First-principles data

According to PBE linear response, Monte Carlo, MnCoIrGe (space group F-43m) (transition: Curie) has a T_C (linear response) of 943 K.
At the r2SCAN level, Hg₄Ti₄Cs (space group Cmmm) shows a modulus of elasticity in shear of 10 GPa and an E of 27 GPa.
According to r2SCAN+rVV10, NaLiS (space group P-43m) has a net spin moment of 0.00 Bohr magnetons per atom.
According to r2SCAN, Ti₄Si₂O₁₁ (space group P1̄) has an average volume per atom of 10.7 Å³/atom.
According to r2SCAN+rVV10, Na2CaSb2 (space group P42/mnm) has an average volume per atom of 29.4 Å³/atom.
According to r2SCAN+U, TbMnWO6 (space group Pna21) has a ΔE_f of -2.74 eV per atom.
At the r2SCAN level, GaZnCu₃Ca₃ (space group Cmc2₁) shows a net spin moment of 0.00 Bohr magnetons per atom.
According to r2SCAN+D3, Ti₃N₃Br₂Cl (space group Pmm2) has a theoretical density of 3.98 g/cm3 and an energy relative to competing phases of 2 meV/atom.